{"compound": "monoclinic HfO2", "system": "In_Hf-V_O associate, minimum-energy configuration at every charge state", "method": "r²SCAN", "remark": "not checked against measurements", "ε(−/+) − E_v [eV]": 2.74, "linear pressure coefficient of ε(+1/-1) − E_VBM [meV/GPa]": -1, "d(E_C − E_T)/dp, +1/-1 level [meV/GPa]": 6}
{"compound": "SiO2 (amorphous, surface OH: 4.1 nm⁻²)", "system": "band of the bend of OH bonded to Si (mixed with the Si-O stretch of OH bonded to Si; motion of the slab's own bonds; the 3rd highest in wavenumber of 3 such; 2 modes per cell) at the reacting site before the step O-H* + SiMe3(OMe) → O-SiMe2(OMe)* + CH4, cell area 1.5 nm²", "method": "GGA-PBEsol", "remark": "not checked against measurements; one small patch, and a learned potential made the glass", "I_IR per cell (E ⊥ surface) [km/mol]": 86}
{"compound": "α-Al2O3", "space_group": "R-3c", "system": "interstitial Ru, charge +1, spin 1/2, about Ci symmetry, nucleus: O with 4 Al at 1.86 to 2.06 Å and 1 Ru at 2.23 Å, 2.23 Å from the atom with the most spin, mean of 2 alike", "method": "r2SCAN on HSE06 geometries", "atomic spin population (Voronoi partitioning) [electrons]": 0.107}
{"compound": "bare Rh(111) surface", "system": "band of the twist of NH2 bonded to N and Rh (mixed with the rock of NH2 bonded to N and Rh; one mode per cell) at the reacting site after the step N2H4 → NHNH2* + H* (N2H4 dissociates at a bond to H), cell area 1.0 nm²", "method": "rev-vdW-DF2", "remark": "such values missed their lab check in r2SCAN+rVV10; the product may have lower forms", "harmonic vibrational wavenumber ν̃ [1/cm]": 1183}
{"compound": "wurtzite GaN", "space_group": "P63mc", "system": "S on N's site next to a vacancy of Ga, charge -1, spin 1/2, about C1 symmetry, nucleus: Ga with 4 N at 1.93 to 1.96 Å, 1.93 Å from the atom with the most spin", "method": "r2SCAN on HSE06 geometries", "⁶⁹Ga quadrupole coupling constant [MHz]": 13.9, "atomic spin population (Voronoi partitioning) [electrons]": -0.006}
{"compound": "AlN", "space_group": "P63mc", "system": "(10-11) surface, wurtzite structure, 18.9 Å slab, relaxed in the 1×1 cell, cut between atomic planes 0.39 Å apart, with Al outermost on both sides, on one of the slab's two faces, for the N atom 1.11 Å below the outermost atom", "method": "r²SCAN", "remark": "may depend on the slab's thickness", "outward displacement from the ideal bulk position [angstrom]": 0.02, "in-plane displacement from the bulk position [angstrom]": 0.08, "Bader charge [e]": -2.40, "nearest N–Al separation [angstrom]": 1.852, "atomic moment μ_at [μB]": 0.02}
{"compound": "4H-SiC", "space_group": "P63mc", "system": "C on Si's site next to P on Si's site, on the quasi-cubic site of Si and the quasi-cubic site of Si, net spin 1 μB at charge 0 and 0 μB at charge -1", "method": "r2SCAN + one-dimensional multiphonon theory with HSE06 coupling", "remark": "one charge is never the lowest (negative U); from an extrapolated curve; other routes probably dominate; such values missed their lab check badly, and real capture can be far faster", "direct non-radiative multiphonon capture cross-section for holes at 300 K, defect initially in charge state -1 [cm²]": 2.9e-20}
{"compound": "silicon vacancy on the silicon/tungsten-terminated (103) face of WSi2 in the C11b structure", "system": "bulk-terminated surface", "method": "PBEsol + transition-state theory with r2SCAN vibrations", "remark": "the same calculation in r2SCAN missed its lab check on pure metals' adatoms; this ideal face wouldn't be stable in equilibrium", "decimal logarithm of the defect diffusivity in cm²/s for surface migration along [010] at 300 °C": -10.3}
{"compound": "bare Ru(0001) surface", "system": "band of the rock of CH2 bonded to C and two Ru (mixed with the wag of CH2 bonded to C and two Ru; twist of CH2 bonded to C and two Ru; the highest in wavenumber of 3 such; one mode per cell) at the reacting site after the step Et* → CH2=CH2* + H* (earlier: Et is adsorbed alone), cell area 1.0 nm²", "method": "rev-vdW-DF2", "remark": "not checked against measurements; the product may have lower forms", "I_IR per cell (E ⊥ surface) [km/mol]": 0.0}
{"compound": "amorphous In-Zn-O with In:Zn = 2:1", "system": "In atom (bonded to 5 O and 1 H; to 5 O without the defect; 2.07 Å from the defect) at interstitial H (charge -1; as H on metal; nearest metals Zn at 1.7 Å, In at 2.1 Å, In at 3.0 Å, Zn at 3.3 Å and In at 3.9 Å)", "method": "r²SCAN", "remark": "not checked against measurements; a learned potential made the glass; usually not the lowest form at this charge; without the cell's charged background, about 0.2 eV higher per unit of positive charge; with the core hole its sign may differ", "initial-state chemical shift of the In 1s binding energy from its mean in the defect-free film [eV]": 0.05, "initial-state In 1s core-level shift (CLS) from the same atom's binding energy in the pristine structure [eV]": -0.22}